* Zn₄SeS₃ (P-43m, #215), As at an interstitial site, an ordered alloy: r2SCAN meta-GGA (remark: the spin is unsure; a lower state may be missing) no. of unpaired electrons for defect charge +1 0.0, no. of unpaired electrons for defect charge 0 1, no. of unpaired electrons for defect charge -1 0.0, local magnetic moment on the As atom in charge state 0, within its PAW sphere 0.36 μ_B